{"compound": "Ti2NbB4", "space_group": "Immm", "system": "point defect Ta_Nb, 1/5 substitution", "method": "MS-PBEl", "remark": "doubtful: it includes the strain energy of another functional's geometry", "energy of substitution [eV]": 0.1}
{"compound": "ScGeSe3", "space_group": "Cmc21", "system": "two-dimensional crystal, 1 monolayer", "method": "HSEsol", "calculated VBM–CBM gap [eV]": 0.0}
{"compound": "CsHSe", "space_group": "P21/m", "system": "(010) surface, 11.1 Å film", "method": "DFT-LDA", "remark": "doubtful: it includes the strain energy of another functional's geometry", "surface formation energy [J m-2]": 0.2}
{"compound": "Nb2Te", "space_group": "P4/nmm", "system": "point defect S_Te, 1/8 substitution", "method": "rVV10", "average DOS within approximately ±0.4 eV of the Fermi level [states/eV per atom]": 0.691}
{"compound": "KSO4", "space_group": "P-1", "system": "P substituting for O (site 4 of 4), 1 in 16", "method": "DFT-LDA", "remark": "doubtful", "calculated largest eigenvalue gap in the neighborhood of the Fermi level [eV]": 1.392}
{"compound": "Ca2Mg6Y", "space_group": "P6/mmm", "system": "(10-10) facet, 7.9 Å thick layer", "method": "optPBE-vdW", "vacuum work function [eV]": 3.5}
{"compound": "Mg9In2Al", "space_group": "P4/mmm", "system": "Ga substituting for Mg (site 1 of 4), 1 in 36", "method": "DFT-LDA", "average DOS within approximately ±0.4 eV of the Fermi level [states/eV per atom]": 0.392}
{"compound": "TlI3", "space_group": "Pnma", "system": "(010) surface, 12.4 Å film", "method": "HSE12s", "calculated minimum vertical band gap [eV]": 2.573}
{"compound": "Cu2SnTe3", "space_group": "Imm2", "system": "(010) facet, 6.4 Å thick layer", "method": "DFT (r2SCAN)", "E_vac − E_VBM [eV]": 4.8}
{"compound": "Na2Cu2CrTe4", "space_group": "C2/m", "method": "DFT-LDA", "average DOS within approximately ±0.2 eV of the Fermi level [states/eV per atom]": 0.342, "spin polarization around the Fermi energy [%]": 16.66, "maximum atom-resolved spin moment [μB]": 3.284}
{"compound": "bismuth manganite (BiMnO3)", "space_group": "Pnma", "system": "(001) facet, 10.8 Å thick layer", "method": "BEEF-vdW", "magnetization M [μB/atom]": 0.8}
{"compound": "InGa3P3As", "space_group": "Cm", "system": "point defect Si_P (site 2 of 4), 1/12 substitution", "method": "DFT (PBEsol)", "remark": "doubtful: it relaxed to a cell whose proportions differ from the given one's by over 8%", "calculated largest eigenvalue gap in the neighborhood of the Fermi level [eV]": 0.820, "calculated energy of the lowest unoccupied state relative to the highest occupied state [eV]": 0.000}
{"compound": "Al2MoO6", "space_group": "P42/mnm", "system": "(001) facet, 17.1 Å thick layer", "method": "DFT (PBEsol)", "CBM depth below vacuum [eV]": 4.1}
{"compound": "ilmenite-type CuVO3", "space_group": "R-3", "system": "point defect Pb_V, 1/8 substitution", "method": "r2SCAN+rVV10", "energy of substitution [eV]": 6.4}
{"compound": "LaPd5P", "space_group": "P4/mmm", "method": "vdW-DF2", "average DOS within approximately ±0.4 eV of the Fermi level [states/eV per atom]": 0.409}
{"compound": "famatinite-type Cu3SbSe4", "system": "point defect P_Sb, 1/4 substitution", "method": "AM05", "remark": "doubtful: it includes the strain energy of another functional's geometry", "energy of substitution [eV]": 0.4}
{"compound": "ZrNb2Ti3Ge2Si", "space_group": "Amm2", "method": "MS-B86bl", "remark": "doubtful: it includes the strain energy of another functional's geometry", "enthalpy of formation [eV/atom]": -0.7}
{"compound": "Cd2ZnSe3", "space_group": "Imm2", "system": "(010) facet, 6.3 Å thick layer", "method": "DFT (PBEsol)", "surface formation energy [J m-2]": 0.4}
{"compound": "Ni3InBi", "space_group": "P-6m2", "method": "PET-OMat-S (machine-learned potential)", "volume per atom [Å³ per atom]": 17}
{"compound": "Pd2Au4In3", "space_group": "C2/c", "system": "(001) surface, 5.1 Å film", "method": "hybrid DFT (HSE06)", "remark": "doubtful", "average DOS within approximately ±0.2 eV of the Fermi level [states/eV per atom]": 0.421}
{"compound": "TiTaNb2N4", "space_group": "P4mm", "system": "(110) facet, 8.6 Å thick layer", "method": "r2SCAN+D3(BJ)-ATM", "surface formation energy [J m-2]": 1.6}
{"compound": "Hf2PtGe2", "space_group": "C2/m", "system": "(010) facet, 8.1 Å thick layer", "method": "DFT (r2SCAN)", "average DOS within approximately ±0.2 eV of the Fermi level [states/eV per atom]": 0.638}
{"compound": "Pt4GaSn", "space_group": "P4/mmm", "system": "(101) facet, 6.8 Å thick layer", "method": "hybrid DFT (HSE06)", "remark": "doubtful", "average DOS within approximately ±0.2 eV of the Fermi level [states/eV per atom]": 0.285}
{"compound": "LiCaSb", "space_group": "Pnma", "method": "DFT-LDA", "calculated largest eigenvalue gap in the neighborhood of the Fermi level [eV]": 0.606, "calculated energy of the lowest unoccupied state relative to the highest occupied state [eV]": 0.606}